Computed values

1. zinc-blende HgTe (110), film thickness 13.8 Å: PET-MAD-S 1.6 (machine-learned potential) γ<sub>surf</sub> 0.19 J m-2
2. CuPt-ordered Ga<sub>2</sub>AsSb (11-20), film thickness 8.5 Å: optB88-vdW (remark: doubtful: it includes the strain energy of another functional's geometry) γ<sub>surf</sub> 0.58 J m-2
3. rhombohedral B<sub>2</sub>NP (11-20) (R3m), film thickness 8.7 Å: SevenNet-0 (machine-learned potential) γ<sub>surf</sub> 0.12 J m-2
4. α-CsReO<sub>4</sub> (001) (I4<sub>1</sub>/amd), film thickness 7.3 Å: DFT-PBEsol γ<sub>surf</sub> 0.12 J m-2
5. hexagonal TiWN<sub>2</sub> (11-20) (P-6m2), film thickness 7.1 Å: DFT-PBEsol γ<sub>surf</sub> 3.17 J m-2
6. CoCu5 (P2/m), (001) surface, 12.4 Å film: DFT-PBEsol γ<sub>surf</sub> 1.70 J m-2
7. beta-Nb<sub>2</sub>N (11-20), film thickness 5.2 Å: DFT (LDA) γ<sub>surf</sub> 3.35 J m-2
8. tetragonal IrRhAl<sub>2</sub> (110) (P4/mmm), film thickness 8.4 Å: DFT-r2SCAN γ<sub>surf</sub> 2.10 J m-2
9. rhombohedral AlCu (11-20) (R-3m), film thickness 7.0 Å: PET-OMat-S (machine-learned potential) γ<sub>surf</sub> 1.23 J m-2
10. Ga3AlN2P2 (Cm), (010) surface, 3.5 Å film: DFT-PBEsol γ<sub>surf</sub> 0.68 J m-2
11. ferroelectric orthorhombic ZrO<sub>2</sub> (100), film thickness 10.5 Å: DFT-r2SCAN (remark: doubtful: the cells may differ in a second way, such as a distortion that only some of them made, so their differences needn't come from the stated change) γ<sub>surf</sub> 1.45 J m-2 [observed: ZrO2 (monoclinic, P21/c): mean surface energy = 1.9 J/m² (surface enthalpy, derived from experimental data)]
12. rock-salt ZnO (110) (Fm-3m), film thickness 7.7 Å: PBE+D3 (remark: doubtful: it includes the strain energy of another functional's geometry) γ<sub>surf</sub> 1.83 J m-2
13. FeSbS (P21/c), (010) surface, 8.8 Å film: DFT-PBEsol (remark: doubtful) γ<sub>surf</sub> 1.21 J m-2
14. orthorhombic Co<sub>2</sub>P (010) (Pnma), film thickness 5.2 Å: DFT-PBEsol γ<sub>surf</sub> 2.47 J m-2
15. orthorhombic CoNi<sub>2</sub>Cu<sub>3</sub> (110) (Pmmm), film thickness 8.2 Å: DFT-PBEsol (remark: doubtful: it includes the strain energy of another functional's geometry) γ<sub>surf</sub> 2.34 J m-2
16. rhombohedral CdZn<sub>4</sub>Se<sub>5</sub> (11-20) (R3m), film thickness 6.1 Å: PET-OMAD-S (machine-learned potential) γ<sub>surf</sub> 0.39 J m-2
17. C11b WSi<sub>2</sub> (001), film thickness 11.7 Å: PET-OMat-S (machine-learned potential) γ<sub>surf</sub> 2.27 J m-2
18. NaLaO2 (I41/amd), (110) surface, 10.2 Å film: CHGNet 0.3.0 (machine-learned potential) γ<sub>surf</sub> 0.91 J m-2
19. monoclinic RhSi (010) (P2<sub>1</sub>/c), film thickness 4.6 Å: RPBE (remark: doubtful: it includes the strain energy of another functional's geometry) γ<sub>surf</sub> 1.48 J m-2
20. orthorhombic Ba<sub>3</sub>Al<sub>2</sub>Si<sub>2</sub> (010) (Immm), film thickness 7.7 Å: vdW-DF-cx (remark: doubtful: it includes the strain energy of another functional's geometry) γ<sub>surf</sub> 1.06 J m-2
21. S-phase MgCuAl<sub>2</sub> (001), film thickness 7.1 Å: DFT-r2SCAN (remark: doubtful: it includes the strain energy of another functional's geometry) γ<sub>surf</sub> 1.58 J m-2
22. orthorhombic LiBC<sub>5</sub> (010) (Amm2), film thickness 7.6 Å: DFT-PBE γ<sub>surf</sub> 3.17 J m-2
23. monoclinic Ga<sub>4</sub>PAsSb<sub>2</sub> (010) (Cm), film thickness 4.1 Å: DFT-PBEsol γ<sub>surf</sub> 0.50 J m-2
24. orthorhombic Zn<sub>3</sub>S<sub>2</sub>Se (010) (Imm2), film thickness 11.6 Å: PBEsol+U (remark: doubtful: it includes the strain energy of another functional's geometry) γ<sub>surf</sub> 0.57 J m-2
25. hexagonal MnPdGe (10-10) (P-62m), film thickness 16.3 Å: DFT-PBEsol γ<sub>surf</sub> 1.62 J m-2
26. tetragonal NbSiAs (100) (P4/nmm), film thickness 10.4 Å: DFT-PBE (remark: doubtful: it includes the strain energy of another functional's geometry) γ<sub>surf</sub> 1.82 J m-2
27. rhombohedral CdZnSeTe (11-20) (R3m), film thickness 6.3 Å: PET-OMat-S (machine-learned potential) γ<sub>surf</sub> 0.17 J m-2
28. monoclinic W<sub>5</sub>Re<sub>2</sub> (110) (C2/m), film thickness 8.6 Å: DFT-PBEsol γ<sub>surf</sub> 3.71 J m-2
29. huanzalaite (MgWO<sub>4</sub>), (010) facet, film thickness 5.8 Å: DFT-PBEsol (remark: doubtful: it includes the strain energy of another functional's geometry) γ<sub>surf</sub> 0.63 J m-2
30. rock-salt SrS (Fm-3m), (110) surface, 12.7 Å film: revPBE+D3(BJ) γ<sub>surf</sub> 1.14 J m-2
31. α-LiGaO<sub>2</sub> (11-20) (R-3m), film thickness 8.7 Å: r2SCAN+D3(BJ) (remark: doubtful: it includes the strain energy of another functional's geometry) γ<sub>surf</sub> 2.28 J m-2
32. PdNiGeSi (Pmn21), (010) surface, 5.5 Å film: PET-OMat-S (machine-learned potential) γ<sub>surf</sub> 1.15 J m-2